Simulation summary

SiO2 (amorphous, ordinary density, from bond switching), one HF molecule, at one cell's bottleneck, in a ring of 8 Si and 8 O atoms, centred 1.98 Å from the nearest atom of the undisturbed glass, closest contact H to O 1.60 Å by r²SCAN+rVV10 (remark: the glass is a bond-switching model) => hop length d over the migration barrier 5.7 Å, max. net displacement of a matrix atom in the diffusion jump 0.1 Å, hopping barrier for that one jump from its shallower minimum, using coarser settings 0.41 eV, barrier height of that single hop above the lower of its two minima, at coarser numerical settings 0.67 eV
decomposition of surface-bound Mo(CH3C(O)CHC(CH2)O)(acac) to adsorbed molybdenum mono(acetylacetonate) and adsorbed CH3C(O)CHC(CH2)O on the molybdenum (111) surface, acac: acetylacetonate by rev-vdW-DF2 (remark: this method missed its lab check; close to its periodic image, so may depend on the cell's size; the barrier may be far too high, as the path may not begin at the reactant's lowest pose) => reaction barrier measured from the adsorbed reactant 0.65 eV